compound; space group; method; lowest zone-centre optic mode frequency (negative when imaginary) [cm-1]
Fe2Pd3Ni; C2/m; EAM (force field); 95.21